Computed values

compound  symmetry  case  theory  remark  result
the reaction Al(EtCp)Cl* → AlCl* + (EtCp)* on Al/Co-terminated CoAl(110)  -  -  harmonic transition-state theory on RPBE//rev-vdW-DF2  an adsorbate's ring lies on the surface, and has nearly left its metal  log10 of the forward rate constant in s⁻¹ (200 °C) 7.8; log10 of the forward rate constant in s⁻¹ (300 °C) 8.8; log10 of the forward rate constant in s⁻¹ (400 °C) 9.5
amorphous HfO2 surface with 6.7 OH groups per square nanometer  -  reaction O-H* + InMe3 → O-InMe2* + CH4 (first ligand exchange), 1.19 nm² supercell  RPBE//r2SCAN+rVV10  r2SCAN+rVV10 missed its lab check on barriers; one patch of a glass that a learned potential made  activation barrier (from the adsorbed state) 0.80 eV; transition-state energy (relative to the separated reactants) 0.73 eV; reverse barrier (from the adsorbed products) 1.71 eV
aqueous ClO⁻ oxidation of the corner SiH-Si bond on an H-terminated Si10 cage representing Si(111)  -  extra explicit H2O: 3, etchant: 1 mol/L, reaction type: multistep oxidation  ωB97M-V/C-PCM//B3LYP-D4  this method missed its lab check; only the oxidant's O transfer was searched, and its Cl transfer may be much faster  Gibbs energy barrier at 25 °C (largest rise from the reactants or any minimum reached first) 58.2 kJ/mol; log10 of the Eyring rate per bond in s⁻¹ (25 °C, 1 mol/L of etchant) 2.6
the reaction Ru(Me-amd)2(CO)2* → Ru(Me-amd)2(CO)* + CO* on Ru(0001) precovered with 5.7 NH per nm²  -  1.59 nm² cell, Me-amd: N,N'-dimethylacetamidinate  harmonic transition-state theory on RPBE//rev-vdW-DF2  may be too fast, as any rise to the separated fragments isn't counted; the reactant is unbound in this method, so this means little  log10 of the forward rate constant in s⁻¹ (200 °C) 10.8; log10 of the forward rate constant in s⁻¹ (300 °C) 11.2; log10 of the forward rate constant in s⁻¹ (400 °C) 11.6
splitting of surface-bound SiHCl3 into adsorbed SiHCl2 and one chlorine adatom on the silicon-terminated (112) face of tetragonal WSi2 precovered with 12.9 oxygen atoms per square nanometer  -  surface cell area 1.24 nm²  optB88-vdW//rev-vdW-DF2  the same calculation in rev-vdW-DF2 missed its lab check on clean surfaces' barriers; the surface itself rearranges; may include a further rebuilding of the surface; the barrier may be too low, as DFT didn't follow the whole path  activation barrier from the adsorbed reactant 1.32 eV; reverse activation barrier from the separately adsorbed products 1.92 eV; energy of the transition state relative to the gas-phase reactant 0.66 eV
quartz (SiO2)  P3_221, trigonal  silicon-site gallium adjacent to hydrogen at an interstitial site, most stable geometry for each charge state  DD-r2SCAN  not checked against measurements  lowest principal value of the elastic dipole (positive if it expands the crystal) (charge 0) 0.8 eV; middle principal value of the elastic dipole (positive if it expands the crystal) (charge 0) 1.4 eV; highest principal value of the elastic dipole (positive if it expands the crystal) (charge 0) 5.0 eV
the intermediate in the aqueous cleavage of the W-O bond of WO2(OH)-OWO2OH (a cluster model of WO3) by F⁻  -  no further explicit waters, etchant at 1 mol/L, a path on which the metal first binds the new group; at this point: with the bond whole and a new group other than water on the metal  B3LYP-D4/C-PCM  -  W-O distance (bond to the leaving group) 1.914 Å; W-F distance (new bond) 1.932 Å; angle between the new bond and the bond to the leaving group 153 degrees
substitutional fluorine impurity (F_O) in amorphous In-Ga-Zn-O of composition In:Ga:Zn = 2:1:3  -  3-fold O site, pre-defect distances 1.85/2.10 Å to Zn and 2.15 Å to In  DD-PBE0  a learned potential made the glass; not checked against measurements; one site in one model  Fermi level, counted upwards from the conduction band minimum, at which the ion takes two electrons and parts into a neutral O vacancy and a distant ion (charge +1) 0.44 eV
reaction of H3O⁺(aq) with the SiO2 model cluster Si(OH)F2-OSiH3 that hydrolyzes the Si–O bond  -  without additional explicit water molecules, etchant 1 mol L⁻¹, associative route  r2SCAN-D4/SMD//B3LYP-D4  this method missed its lab check; with so few waters the barrier may be far off  Gibbs energy barrier at 25 °C (largest rise from the reactants or any minimum reached first) 96.8 kJ/mol; log10 of the Eyring rate per bond in s⁻¹ (25 °C, 1 mol/L of etchant) -4.2
gas-phase oxidative addition Ru(cod)(CO)2 + SiH2Cl2 → Ru(SiH2Cl)(cod)Cl(CO)2  -  cod: 1,5-cyclooctadiene  transition-state theory with Eckart tunneling on ωB97M-V//ωB97X-D3(BJ)  this method missed its lab check on rates; overstated, as the saddle lies below the reactants; may be far slower at low pressure  log10 of the rate constant in cm³ molecule⁻¹ s⁻¹ (100 °C, high-pressure limit) -14.1; log10 of the rate constant in cm³ molecule⁻¹ s⁻¹ (200 °C, high-pressure limit) -14.6; log10 of the rate constant in cm³ molecule⁻¹ s⁻¹ (300 °C, high-pressure limit) -14.9; log10 of the rate constant in cm³ molecule⁻¹ s⁻¹ (400 °C, high-pressure limit) -15.0
bare InP(110)  -  etch step HF(g) → F (on 1 In) + H (on 1 P) (HF splitting its H-F bond, starting over In and P), 1.47 nm² cell  r2SCAN+rVV10  -  zero-point correction to the activation barrier (from the adsorbed state) -0.12 eV; zero-point correction to the transition-state energy (relative to the separated reactants) -0.08 eV; zero-point correction to the adsorption energy before reaction 0.04 eV; zero-point correction to the reaction energy (from the separated reactants to the product) 0.01 eV
amorphous oxide with a metal composition of In:Ga:Zn = 1:3:6  -  O atom (bonded to 1 Ga and 3 Zn; 3.46 Å from the defect) at an O vacancy holding one H (charge +1; as H on metal; the missing O was bonded to 2 Ga and 2 Zn; nearest metals Zn at 1.8 Å, Ga at 1.9 Å, Ga at 2.4 Å, Zn at 2.4 Å and Ga at 3.5 Å)  LAK on r2SCAN geometries  such values missed their lab check; a learned potential made the glass  quadrupole coupling C_Q of ¹⁷O 2.84 MHz
NiCp(NO) adsorbed on Al/Ni-terminated NiAl(110) precovered with 4.3 C2H5 per nm²  -  surface cell area 0.94 nm²  rev-vdW-DF2  this method missed its lab check on clean surfaces; the layer rearranges into a higher form than its reference, and a lower one may exist  adsorption energy (negative if bound) -1.67 eV; change in adsorption energy from the clean surface (positive if weaker) 0.43 eV
hydroxylated bixbyite Y2O3(111) (3.1 bridging OH per nm²) with adsorbed C2H4  -  molecular adsorbate, areal density 0.52 nm⁻²  HSE06-D3//r2SCAN+rVV10  not checked against measurements  adsorption energy (negative if bound) -0.54 eV
isolated Co adatom on monolayer WS2 under 1.5% biaxial tensile strain  -  -  HSE06+D3(BJ)//r2SCAN+rVV10  the same calculation in r2SCAN+rVV10 missed its lab check on metal adatoms  adsorption energy from the free atom (negative if bound) -1.275 eV
antipolar o-ZrO2 (Pbca)  -  epitaxially strained to the (011) plane of the polar phase at +3% biaxial strain, in its own lowest-energy orientation  PBEsol  not checked against measurements  energy relative to the polar Pca21 film 7.9 meV per formula unit
amorphous In-Ga-Zn oxide (In:Ga:Zn = 2:1:1)  -  Zn atom (bonded to 4 O; 3.47 Å from the defect) at interstitial H (charge -1; as H on metal; nearest metals In at 1.8 Å, In at 1.9 Å, Zn at 2.7 Å, Zn at 3.0 Å and In at 3.2 Å)  LAK on r2SCAN geometries  such values missed their lab check; a learned potential made the glass; usually not the lowest form at this charge  quadrupole coupling C_Q of ⁶⁷Zn 30.1 MHz
amorphous indium-gallium oxide (3:1 In:Ga)  -  O atom (bonded to 4 In; 3.24 Å from the defect) at an O vacancy with one H 2.3 Å away (charge -1; as H on metal; the missing O was bonded to 3 In; the metals nearest to the vacant site are In at 1.3 Å, In at 2.0 Å, In at 2.5 Å, In at 3.7 Å and In at 3.8 Å)  HSE06 on r2SCAN geometries  such values missed their lab check; a learned potential made the glass; the structure isn't a minimum in HSE06; it may ionize in a larger cell; metals trap two of the electrons, and in HSE06 such forms are almost never as stable as charge +1  quadrupole coupling C_Q of ¹⁷O 1.78 MHz
β-Si3N4  -  silicon-site magnesium adjacent to a silicon-on-nitrogen antisite defect, N site surrounded by 3 Si atoms averaging 1.74 Å away, m_tot(q = -1) = 0 μB, m_tot(q = -2) = 1 μB, q = -1 not in its ground-state configuration  DD-r2SCAN  such values missed their lab check  relaxation energy (charge -1, from the geometry of charge -2) 1.11 eV; Huang Rhys factor (charge -1, from the geometry of charge -2) 27; effective phonon energy (charge -1, along the -1/-2 configuration coordinate) 36 meV; relaxation energy (charge -2, from the geometry of charge -1) 1.63 eV; Huang Rhys factor (charge -2, from the geometry of charge -1) 43; effective phonon energy (charge -2, along the -1/-2 configuration coordinate) 34 meV
HfZrO4  Pc  Y on Zr's site next to Y on Zr's site, polar orthorhombic phase, Hf and Zr in alternate (001) planes, charge 0  r2SCAN  such values missed their lab check  initial-state O 1s binding-energy shift from the perfect crystal (one atom 4.0 Å from the defect's centre, the 2nd highest in value of 3 sorts there) -0.20 eV; initial-state O 1s binding-energy shift from the perfect crystal (one atom 4.0 Å from the defect's centre, the highest in value of 3 sorts there) -0.05 eV; initial-state O 1s binding-energy shift from the perfect crystal (one atom 4.2 Å from the defect's centre) 2.87 eV
MoC  P-6m2  Fe migration by the interstitial mechanism  r2SCAN  not checked against measurements  migration barrier (within the (001) plane) 1.61 eV; upper bound on the migration barrier (in all three dimensions) 3.48 eV; solution energy at the highest saddle (against bulk Fe) 7.54 eV
antipolar orthorhombic (Pbca) Hf0.5Zr0.5O2 with Ca on 3.12% of the cation sites and W on 3.12% of the cation sites  -  stress-free, one quasi-random Hf15Zr15CaWO64 cell  HSE06 on r2SCAN+rVV10 geometries  not checked against measurements  highest filled level relative to the polar Pca21 phase's (aligned at the anions) -0.11 eV; lowest empty level relative to the polar Pca21 phase's (aligned at the anions) -0.07 eV
amorphous silicon oxycarbide with 9% C and no H (modelled as Si42C10O64)  -  reaction Si-O + H2S → Si-SH + H-O of one molecule with one Si-O bond, at one 1.67 Å bond picked as typical, with the attacked Si bonded to 3 O and 1 C, and the leaving O to 2 Si at an angle of 131° to the bond  r2SCAN+rVV10  not checked against measurements; the glass is a bond-switching model  energy of the molecule beside the bond before it reacts (relative to the free gas and the empty glass) -0.47 eV
amorphous gallium-zinc oxide (1:1 Ga:Zn)  -  O atom (bonded to 2 Ga and 1 Zn; 2.61 Å from the defect) at an O vacancy holding one H (charge +1; as H on metal; the missing O was bonded to 2 Ga and 1 Zn; nearest metals Ga at 1.6 Å, Ga at 2.0 Å, Zn at 2.5 Å, Zn at 3.1 Å and Zn at 3.3 Å)  LAK on r2SCAN geometries  such values missed their lab check; a learned potential made the glass; the sign means little, as η is near 1  quadrupole coupling C_Q of ¹⁷O 4.50 MHz